First-principles data

| formula | symmetry | functional | result |
|---|---|---|---|
| HfTi$_2$Nb$_4$Mo (11-23) surface | R-3m | GGA-PBEsol | electron work function 3.93 eV |
| La$_2$Si$_2$ON$_4$ | P2$_1$ | GGA-PBEsol | formation energy from the elements -1.76 eV atom⁻¹ |